Calculated properties

[r²SCAN's bands fitted to HSE06's (with spin-orbit coupling)] Ga4SiSb2Se (space group I-42m, #121): HSE06+SOC band gap of the bands used = 0.70 eV
[r²SCAN's bands fitted to HSE06's (with spin-orbit coupling)] AlGaSb2 (space group R3m, #160): HSE06+SOC band gap of the bands used = 0.81 eV
[r²SCAN's bands fitted to HSE06's (with spin-orbit coupling)] In4Y4O11 (space group P1, #1): HSE06+SOC band gap of the bands used = 2.31 eV
[r²SCAN's bands fitted to HSE06's (with spin-orbit coupling)] MgHg3Te4 (space group P-43m): HSE06+SOC band gap of the bands used = 0.48 eV